formula  system  functional  remark  E_bind (> 0 if bound) relative to interstitial H 6.9 Å into amorphous InGaZn4O7, EF at VBM (a-InGaZn4O7) [eV]  H binding energy relative to interstitial H 6.9 Å into a-InGaZn4O7, positive if bound, EF at midgap of a-InGaZn4O7 [eV]  binding energy (positive if bound) relative to interstitial H 6.9 Å into the amorphous InGaZn4O7, Fermi level at the CBM of amorphous InGaZn4O7 [eV]
Sn_Zn with added H near the a-Al2O3/a-InGaZn4O7 interface  distance from interface 1 into the amorphous InGaZn4O7: 2.3 Å  HSE06  one site in one model; not checked against measurements  -0.70  -0.70  -0.70